- orthorhombic cadmium stannate (#55): HSE06@PBE theoretical minimum direct band gap 1.996 eV
- monoclinic ordered BeCd0.5Zn0.5Te1.5Se0.5 (#8), (0 1 0) surface plane, 6.2 Å thick layer: r2SCAN meta-GGA theoretical band gap 1.94 eV
- rhombohedral ordered SnS1.25Se0.75 (#160), substitutional Sb on the Sn site (Sb_Sn) (next to 3 S and 3 Se), x_Sb = 25%: r2SCAN meta-GGA cell length a 7.490 angstrom, unit-cell parameter c 18.61 angstrom, ⟨d⟩ from the doped site to its 6 NNs 2.701 angstrom, relative change in volume per atom 0.379 %
- rhombohedral Ga2CaAs2 (#166), (11-20) surface plane, 4.0 Å thick layer: MACE-MPA-0 (machine-learned potential) E_surf 0.57 J/m²
- AlB2-type VB2 (P6/mmm), (11-20) surface, 7.5 Å film: DFT (PBEsol) work function Φ 5.28 eV [expt.: VB2 (P6/mmm): work function 4.03 eV (298 K)]
- Al3PAs2 (P3m1): r2SCAN meta-GGA frequency of the lowest Γ-point optical mode (negative values denote imaginary frequencies) 73.01 cm^-1
- tetragonal InHCl2 (#123): DFT (PBE) mean atomic volume 24.9 Å³/atom
- Mg3SeO6 (R-3): MACE-MPA-0+D3(BJ) (machine-learned potential) mean atomic volume 10.4 Å³/atom
- hexagonal Mo2WC3 (#187), (11-20) surface plane, 8.6 Å thick layer: DFT (PBE) (remark: doubtful: it includes the strain energy of another functional's geometry) E_surf 3.60 J/m²
- Ti2VS4Se2 (P3m1), Sb substituting for Se (site 2 of 2), 1 in 8: r2SCAN+D3(BJ) mean density of states in a window of roughly ±0.4 eV centred on EF 0.359 states/eV per atom, degree of spin polarisation around EF 34.09 %, net magnetic moment of the simulation cell (spin only) 4.163 μ_B, largest local spin magnetic moment μ_spin 1.180 μ_B
- α-silicon nitride, substitutional O on the N site (O_N) (site 2 of 4), 1 out of 16: DFT (PBE) energy of substitution 1.19 eV
- B27 titanium monosilicide: SevenNet-0 (machine-learned potential) mean atomic volume 14.9 Å³/atom